Si2H6* → SiH3SiH2* + H* on a CoSi(100) slab (Co/Si-terminated) with a preadsorbed Cp coverage of 1.9 nm⁻², simulation cell of 1.56 nm² in the surface plane
functional: RPBE//rev-vdW-DF2
remark: it may split as it lands
activation energy from the adsorbed reactant: 0.23 eV

CH2CNH* → CH2CN* + H*, Al/Cu-terminated η2-CuAl(001), axes b < c < a
functional: r2SCAN+rVV10//rev-vdW-DF2
remark: the same calculation in rev-vdW-DF2 missed its lab check
activation energy from the adsorbed reactant: 1.66 eV
E_TS − E(gas-phase reactant): -1.25 eV

the reaction CCC* → C2* + C* on Co/Si-terminated CoSi2(110)
functional: r2SCAN+rVV10//rev-vdW-DF2
remark: the same calculation in rev-vdW-DF2 missed its lab check
activation energy from the adsorbed reactant: 1.87 eV

the reaction HfCp2NCl* → HfCp2Cl* + N* on Hf/N-terminated HfN(100)
functional: RPBE//rev-vdW-DF2
remark: only an estimate, as no saddle converged
activation energy from the adsorbed reactant: 3.50 eV

Al(CH3)I2* → Al(CH3)I* + I* step on the (101) face of Al/Cu-terminated θ-CuAl2
functional: rev-vdW-DF2
remark: this method missed its lab check; the saddle has no imaginary mode on a rigid slab; the saddle is mainly another motion than the bond's breaking
activation energy from the adsorbed reactant: 0.00 eV
E_TS − E(gas-phase reactant): -1.68 eV

the reaction Rh(acac)(cod)* → Rh(cod)* + acac* on Rh(111) precovered with 2.5 CH3 per nm², 1.57 nm² cell, acac: acetylacetonate, cod: 1,5-cyclooctadiene
functional: r2SCAN+rVV10//rev-vdW-DF2
remark: the same calculation in rev-vdW-DF2 missed its lab check on clean surfaces' barriers; the layer rearranges into a higher form than its reference, and a lower one may exist; the search may have missed a lower arrangement of the layer; DFT didn't follow the whole path; the slab's lower magnetic state isn't used
activation energy from the adsorbed reactant: 0.58 eV

splitting of surface-bound Si2H6 into 2 surface-bound SiH3 fragments on ruthenium(10-15) with a pre-existing oxygen coverage of 8.9 atoms per nm², simulation cell of 1.35 nm² in the surface plane
functional: RPBE//rev-vdW-DF2
remark: it may split as it lands; the layer rearranges into a higher form than its reference, and a lower one may exist; the search may have missed a lower arrangement of the layer
activation energy from the adsorbed reactant: 0.51 eV

Pt(CH2CHCH2)2(ads) → Pt(CH2CHCH2)(ads) + CH2CHCH2(ads) on Pt(111)
functional: rev-vdW-DF2
remark: this method missed its lab check
activation energy from the adsorbed reactant: 0.52 eV
E_TS − E(gas-phase reactant): -2.74 eV

bond-breaking step (CH3)3CNH2* → CH3C(CH2)(CH3)NH2* + hydrogen adatom on molybdenum (110) with a preadsorbed CH2CHCHCH2 density of 1.8 nm⁻², simulation cell of 1.12 nm² in the surface plane
functional: rev-vdW-DF2
remark: this method missed its lab check on clean surfaces' barriers; the layer has a lower arrangement that the search missed
activation energy from the adsorbed reactant: 0.61 eV
difference in gas-referenced transition-state energy between the covered and clean surfaces (covered − clean): 0.16 eV

the reaction Ti(CH3)Cl3* → TiCl3* + CH3* on Al-terminated Al3Ti(110) precovered with 5.7 C2H5 per nm², 1.4 nm² cell
functional: rev-vdW-DF2
remark: this method missed its lab check on clean surfaces' barriers; an adsorbed state may be short-lived; the program warned about an electronic state; the layer rearranges into a higher form than its reference, and a lower one may exist; a lower path may have been missed; only an estimate, as no saddle converged
activation energy from the adsorbed reactant: 1.97 eV

TaI5(a) → TaI4(a) + I(a) on Si-terminated TaSi2(10-12) predosed to a coverage of 13.8 H atoms/nm², simulation cell of 1.53 nm² in the surface plane
functional: rev-vdW-DF2
remark: this method missed its lab check on clean surfaces' barriers; the surface itself rearranges; the layer rearranges into a higher form than its reference, and a lower one may exist
activation energy from the adsorbed reactant: 0.88 eV
E_TS − E(gas-phase reactant): -0.41 eV

reaction N2H4* → 2 NH2* on Ir(111) precovered with 1.9 (EtCp) per nm², simulation cell of 1.61 nm² in the surface plane
functional: optB88-vdW//rev-vdW-DF2
remark: the same calculation in rev-vdW-DF2 missed its lab check on clean surfaces' barriers
activation energy from the adsorbed reactant: 0.41 eV
reverse barrier referenced to the products adsorbed separately: 1.34 eV

the reaction Ni(tmeda)Cl2* → Ni(tmeda)Cl* + Cl* on Al/Ni-terminated NiAl(110) precovered with 21.9 Ni per nm², 1.64 nm² cell, tmeda: tetramethylethylenediamine
functional: optB88-vdW//rev-vdW-DF2
remark: the same calculation in rev-vdW-DF2 missed its lab check on clean surfaces' barriers; the program warned about an electronic state; an adsorbed state may be short-lived; further bonds break past the saddle
activation energy from the adsorbed reactant: 0.06 eV

surface decomposition of HCHO* to CH2* + O* on the Al termination of Ni2Al3(10-11)
functional: optB88-vdW//rev-vdW-DF2
remark: the same calculation in rev-vdW-DF2 missed its lab check
activation energy from the adsorbed reactant: 0.78 eV
E_TS − E(gas-phase reactant): -1.91 eV

the reaction MoO2Cl2* → MoO2Cl* + Cl* on Si-terminated tetragonal MoSi2(112) precovered with 7.3 H per nm², 1.24 nm² cell
functional: rev-vdW-DF2
remark: this method missed its lab check on clean surfaces' barriers; the surface itself rearranges; the layer rearranges into a higher form than its reference, and a lower one may exist; an adsorbed state may be short-lived; it may split as it lands
activation energy from the adsorbed reactant: 0.21 eV

reaction Ti(CH3)2Cp2* → Ti(CH3)2(Cp)* + (Cp)* on Si-terminated C54-TiSi2(111) precovered with 2.8 (Cp) per nm², simulation cell of 1.82 nm² in the surface plane
functional: RPBE//rev-vdW-DF2
remark: the reactant is unbound in this method, so this means little
activation energy from the adsorbed reactant: 2.79 eV

reaction Ru(C6H6)(chd)* → Ru(cyclo[CCHCHCHCHCH])(chd)* + H* on Al-terminated RuAl(100) precovered with 1.9 CH3CH(CH2)CH3 per nm², 1.61 nm² cell, chd: 1,3-cyclohexadiene
functional: RPBE//rev-vdW-DF2
remark: the barrier may be too low, as DFT didn't follow the whole path; the reactant is unbound in this method, so this means little
activation energy from the adsorbed reactant: 0.85 eV

fragmentation of SiH3N(C(CH3)(NCH(CH3)2))(CH(CH3)2) adsorbed on Cu(111) into the surface species SiH3 and N,N'-diisopropylacetamidinate, iPr-amd: N,N'-diisopropylacetamidinate
functional: RPBE//rev-vdW-DF2
remark: a lower, chelated state may have been missed; the reactant is unbound in this method, so this means little
activation energy from the adsorbed reactant: 0.62 eV

surface reaction CH3CH(CH3)NCCH3_ads → CH3CH(CH3)NCCH2_ads + H_ads on NiSi(010) terminated by both Ni and Si atoms (axis convention b < a < c)
functional: r2SCAN+rVV10//rev-vdW-DF2
remark: the same calculation in rev-vdW-DF2 missed its lab check
activation energy from the adsorbed reactant: 0.92 eV

H transfer to the surface (SiH2I2* → SiHI2* + H*) on the Si-terminated (112) slab of tetragonal WSi2 with a preadsorbed Br layer of 6.4 atoms nm⁻², simulation cell of 1.24 nm² in the surface plane
functional: rev-vdW-DF2
remark: this method missed its lab check on clean surfaces' barriers; the surface itself rearranges; the layer has a lower arrangement that the search missed; the layer rearranges into a higher form than its reference, and a lower one may exist
activation energy from the adsorbed reactant: 1.73 eV

reaction Zr(cyclo[CCHCHCHCH])CpCl2* → ZrCpCl2* + cyclo[CCHCHCHCH]* on Si-terminated ZrSi2(021) (axes c < a < b)
functional: r2SCAN+rVV10//rev-vdW-DF2
remark: the same calculation in rev-vdW-DF2 missed its lab check; the saddle has no imaginary mode on a rigid slab; the barrier may be too low, as DFT didn't follow the whole path; DFT didn't follow the whole path
activation energy from the adsorbed reactant: 1.60 eV

the reaction SiH3Cl* → SiH3* + Cl* on Ru/Si-terminated CsCl-type RuSi(110) precovered with 6.2 CO per nm², 0.97 nm² cell
functional: r2SCAN+rVV10//rev-vdW-DF2
remark: the same calculation in rev-vdW-DF2 missed its lab check on clean surfaces' barriers; it may split as it lands
activation energy from the adsorbed reactant: 0.91 eV

reaction TaCp(NH)* → Ta(NH)* + (Cp)* on N-terminated ε-TaN(10-11)
functional: optB88-vdW//rev-vdW-DF2
remark: the same calculation in rev-vdW-DF2 missed its lab check; the saddle has no imaginary mode on a rigid slab; a much lower path may exist
activation energy from the adsorbed reactant: 2.61 eV

the reaction Mo(cyclo[CCHCHCHCHCH])* → Mo* + cyclo[CCHCHCHCHCH]* on Si-terminated Mo5Si3(110)
functional: r2SCAN+rVV10//rev-vdW-DF2
remark: the same calculation in rev-vdW-DF2 missed its lab check; DFT didn't follow the whole path; the saddle is mainly another motion than the bond's breaking
activation energy from the adsorbed reactant: 2.52 eV